First-principles data

At the r²SCAN level, a Ga atom (bonded to 5 O; 3.87 Å from the defect) at an O vacancy holding two H (charge +2; as one H on metal and a hydroxyl; the missing O was bonded to 3 Ga; nearest metals Ga at 1.9 Å, Ga at 1.9 Å, Ga at 3.1 Å, Ga at 3.8 Å and Ga at 3.9 Å) in amorphous In-Ga oxide (In:Ga = 1:5) (remark: such values missed their lab check; a learned potential made the glass) shows a ⁷¹Ga NMR quadrupolar coupling parameter C_Q of -31.4 MHz and an electric-field-gradient (EFG) asymmetry η of 0.30.